Computed values

At the HSE06+D3(BJ)//r2SCAN+rVV10 level, a cluster of 6 Cu atoms on pristine, unpassivated wurtzite ZnO(10$\bar{1}$0) (best structure from the search, no reaction with the substrate) (remark: the same calculation in r2SCAN+rVV10 missed its lab check) shows a binding energy per atom against isolated adatoms (positive if bound) of 0.88 eV, a binding energy per atom against free atoms (positive if bound) of 2.55 eV and an energy to split into adsorbed clusters of 4 and 2 atoms of 0.98 eV.
At the r2SCAN+rVV10 level, a 3-atom Rh cluster on hydroxylated α-Al2O3(0001), with 15.3 bridging OH per nm² (lowest form found, unreacted with the surface) (remark: this method missed its lab check) shows a binding energy per atom against isolated adatoms (positive if bound) of 1.45 eV, an energy to detach one atom as an isolated adatom of 2.52 eV, an energy per atom relative to the bulk metal of 3.24 eV and a binding energy per atom against free atoms (positive if bound) of 2.55 eV.
According to rev-vdW-DF2, a 5-atom Sn cluster on α-cristobalite SiO2(101) with 4.9 F per nm² (lowest form found, unreacted with the surface) (remark: the same calculation in r2SCAN+rVV10 missed its lab check) has a binding energy per atom against isolated adatoms (positive if bound) of 2.29 eV, an energy to detach one atom as an isolated adatom of 2.95 eV and an energy to split into adsorbed clusters of 3 and 2 atoms of 3.89 eV.
According to GGA-PBEsol, Co_3/θ-TaN(0001):NH (1 ML, on the next N sites) (best structure from the search, no reaction with the substrate) (remark: the same calculation in r2SCAN+rVV10 missed its lab check; an idealized termination) has a binding energy per atom against isolated adatoms (positive if bound) of 0.70 eV, an energy per atom relative to the bulk metal of 1.51 eV and a binding energy per atom against free atoms (positive if bound) of 4.31 eV.
According to rev-vdW-DF2, an adsorbed bismuth cluster of 6 atoms on single-layer MoS$_{2}$ (best structure from the search, no reaction with the substrate) (remark: the same calculation in r2SCAN+rVV10 missed its lab check) has a binding energy per atom against isolated adatoms (positive if bound) of 1.97 eV, an energy to detach one atom as an isolated adatom of 2.41 eV, a binding energy per atom against free atoms (positive if bound) of 2.38 eV, an energy to split into adsorbed clusters of 4 and 2 atoms of 1.22 eV and an energy to split into adsorbed clusters of 3 and 3 atoms of 2.23 eV.
According to rev-vdW-DF2, Cu_4 on bare Si(100)-p(2×2) featuring buckled surface dimers, no passivation (best structure from the search, no reaction with the substrate) (remark: the same calculation in r2SCAN+rVV10 missed its lab check) has a binding energy per atom against isolated adatoms (positive if bound) of 0.27 eV, an energy per atom relative to the bulk metal of 0.46 eV, a binding energy per atom against free atoms (positive if bound) of 3.14 eV and an energy to split into adsorbed clusters of 2 and 2 atoms of 0.56 eV.
According to r2SCAN+rVV10, cluster of 3 Au atoms on Cu(100) (best structure from the search, no reaction with the substrate) (remark: this method missed its lab check) has a binding energy per atom against isolated adatoms (positive if bound) of 0.12 eV, an energy to detach one atom as an isolated adatom of 0.23 eV, an energy per atom relative to the bulk metal of -0.08 eV and a binding energy per atom against free atoms (positive if bound) of 3.90 eV.
At the rev-vdW-DF2 level, a 5-atom silver cluster supported on bare β-Si$_{3}$N$_{4}$(0001) (best structure from the search, no reaction with the substrate) (remark: the same calculation in r2SCAN+rVV10 missed its lab check; the surface is metastable, as it has a lower form; the flat form isn't level) shows a binding energy per atom against isolated adatoms (positive if bound) of 0.35 eV, an energy to detach one atom as an isolated adatom of 0.49 eV, an energy per atom relative to the bulk metal of 0.36 eV, a binding energy per atom against free atoms (positive if bound) of 2.41 eV and an energy to split into adsorbed clusters of 3 and 2 atoms of 0.45 eV.